DFT results

tetragonal AlCuMo2 in #139 (with the lattice vectors of V2CuAl) was studied in LDA (VWN), where its N(E) within ~0.2 eV of EF equals 0.496 states/eV per atom and its avg. Fermi velocity vF equals 5.595 10⁵ m/s.
Within DFT (PBEsol), rock-salt InP in Fm-3m is found to have a N(E) within ~0.2 eV of EF of 0.531 states/eV per atom and an avg. Fermi velocity vF of 7.511 10⁵ m/s.
Within hybrid DFT (HSE06), rhombohedral Pt3Ca2Si in #166 is found to have a N(E) within ~0.2 eV of EF of 0.271 states/eV per atom.
Within DFT (PBEsol), Au in Fm-3m (+1.5% uniaxial strain along [001]) is found to have a N(E) within ~0.2 eV of EF of 0.285 states/eV per atom, an avg. Fermi velocity vF of 13.37 10⁵ m/s, a ħω_p (directional average) of 8.919 eV, an ωp (basal plane) of 8.920 eV, a Drude plasma energy ħω_p along the c axis of 8.916 eV and a product of resistivity and electron mean free path, averaged over directions of 8.370 10⁻¹⁶ Ω m². When unstrained Au (Fm-3m) is measured, the plasma energy is 9 eV, the plasma energy is 8.83 eV (optical constants) and the plasma energy is 9.1 eV (Drude model parameter).
Within optB88-vdW, tetragonal ZnAg2Au in #139 (with the lattice vectors of AuCu2Zn) is found to have a N(E) within ~0.2 eV of EF of 0.250 states/eV per atom and an avg. Fermi velocity vF of 13.30 10⁵ m/s.
cubic elemental ruthenium in #229 was studied in DFT (PBEsol), where its N(E) within ~0.2 eV of EF equals 1.916 states/eV per atom, its avg. Fermi velocity vF equals 3.727 10⁵ m/s and its total energy relative to the hexagonal close-packed (A3) phase equals 667.6 meV/atom.
Fe4Ag5 in I4/mmm (on the lattice of Fe4Pt5) was studied in r2SCAN+rVV10, where its N(E) within ~0.2 eV of EF equals 0.400 states/eV per atom, its spin polarisation in the vicinity of the Fermi level equals -38.81 % and its largest atomic spin magnetic moment equals 2.875 μB.
tetragonal W3NbPt4 in #139 was studied in r2SCAN+D3(BJ) (remark: doubtful), where its N(E) within ~0.2 eV of EF equals 0.636 states/eV per atom.
tetragonal RuHfZr4 in #123 was studied in optB88-vdW, where its N(E) within ~0.2 eV of EF equals 1.079 states/eV per atom.
Within rev-vdW-DF2, cubic Zn3Ge in #221 is found to have a N(E) within ~0.2 eV of EF of 0.369 states/eV per atom.
MoP2 in C2/m was studied in SG4, where its N(E) within ~0.2 eV of EF equals 0.213 states/eV per atom.
tetragonal SnCuNi2 in #139 ((001) in-plane biaxial strain of +2%, no out-of-plane cell relaxation) was studied in LDA+SOC, where its N(E) within ~0.2 eV of EF equals 0.607 states/eV per atom and its avg. Fermi velocity vF equals 5.005 10⁵ m/s.
Hf2MoSb in P4/mmm was studied in DFT (r2SCAN), where its N(E) within ~0.2 eV of EF equals 0.642 states/eV per atom, its avg. Fermi velocity vF equals 4.335 10⁵ m/s, its ħω_p (directional average) equals 4.589 eV, its ωp (basal plane) equals 4.032 eV, its Drude plasma energy ħω_p along the c axis equals 5.536 eV and its product of resistivity and electron mean free path, averaged over directions equals 12.16 10⁻¹⁶ Ω m².
In5AsSb4 in R3m was studied in DFT (PBEsol), where its N(E) within ~0.2 eV of EF equals 0.050 states/eV per atom.
Within r2SCAN+rVV10, tetragonal PdCo3Fe2 in #99 is found to have a N(E) within ~0.2 eV of EF of 0.848 states/eV per atom, a spin polarisation in the vicinity of the Fermi level of -70.97 % and a largest atomic spin magnetic moment of 3.159 μB.
Within vdW-DF-cx, monoclinic In4SSe in #12 is found to have a N(E) within ~0.2 eV of EF of 0.286 states/eV per atom.